First-principles data

pristine (100) surface of TiN, inhibitor layer of trichloro(propyl)silane (bound by Si(nPr)Cl3 → SiC3H7Cl2* + Cl*), 1.78 nm² slab cell, inhibitor loading 0.6 molecules/nm² | r²SCAN+rVV10 (remark: its electronic state is in doubt) | mean Si-Ti bond length to the surface 2.60 Å | mean Cl-Ti bond length to the surface 2.71 Å | average Bader charge on each molecule's largest adsorbed fragment -0.62 e | difference in cell dipole moment, inhibited minus uninhibited surface (positive if its positive end points outward) -0.78 e Å